r²SCAN + Landauer transport run on Ru-for-Si substitution at the (101) twin boundary of C54-TiSi2, solute coverage 1.24 nm⁻², axes a < b < c (remark: this method missed its lab check on pure metals' clean boundaries; may not be converged) finished: change in specific resistance relative to the clean grain boundary = 0.341 fΩ m², RA = 1.32 fΩ m², mean electron reflection probability = 46.0 %, ballistic Landauer conductance per unit area = 0.3476 ×10¹⁵ S/m²
LAK + Landauer transport run on Ti impurity at the fcc Ir Σ9 (221)[1-10] symmetric tilt GB, taking the place of iridium atoms, 1.13 solute atoms per square nanometre (remark: the same calculation in r2SCAN missed its lab check on pure metals' clean boundaries; may not be converged) finished: change in specific resistance relative to the clean grain boundary = 0.076 fΩ m², RA = 0.751 fΩ m², mean electron reflection probability = 59.1 %, ballistic Landauer conductance per unit area = 0.7873 ×10¹⁵ S/m²
PBEsol + Landauer transport run on Cu solute at a symmetric Σ11 (113)/[1-10] tilt boundary in BCC Mo, taking the place of molybdenum atoms, 3.04 solute atoms per square nanometre (remark: the same calculation in r2SCAN missed its lab check on pure metals' clean boundaries; may not be converged) finished: change in specific resistance relative to the clean grain boundary = 0.225 fΩ m², RA = 1.04 fΩ m², mean electron reflection probability = 56.7 %, ballistic Landauer conductance per unit area = 0.5444 ×10¹⁵ S/m²
r²SCAN + Landauer transport run on Si-doped Σ5 (001) twist grain boundary of fcc Cu, taking the place of copper atoms, 1.56 solute atoms per square nanometre (remark: this method missed its lab check on pure metals' clean boundaries; may not be converged) finished: change in specific resistance relative to the clean grain boundary = 0.058 fΩ m², RA = 0.216 fΩ m², mean electron reflection probability = 19.3 %, ballistic Landauer conductance per unit area = 0.8932 ×10¹⁵ S/m²
PBEsol + Landauer transport run on Mg at the symmetric Σ5 (210)[001] tilt GB in W (bcc), taking the place of tungsten atoms, 1.11 solute atoms per square nanometre (remark: the same calculation in r2SCAN missed its lab check on pure metals' clean boundaries; may not be converged) finished: change in specific resistance relative to the clean grain boundary = 0.080 fΩ m², RA = 1.41 fΩ m², mean electron reflection probability = 56.9 %, ballistic Landauer conductance per unit area = 0.4030 ×10¹⁵ S/m²
PBEsol + Landauer transport run on Mg-doped (11-21)[1-100] symmetric tilt grain boundary in hcp Ru, taking the place of ruthenium atoms, 4.77 solute atoms per square nanometre (remark: the same calculation in r2SCAN missed its lab check on pure metals' clean boundaries; the solute changed the boundary's structure; may not be converged) finished: change in specific resistance relative to the clean grain boundary = 0.263 fΩ m², RA = 0.660 fΩ m², mean electron reflection probability = 50.8 %, ballistic Landauer conductance per unit area = 0.7699 ×10¹⁵ S/m²